Q: What does r2SCAN meta-GGA give for Al16GeO64Si16Sr7 in P1?
A: The formation energy is -3.19 eV/atom.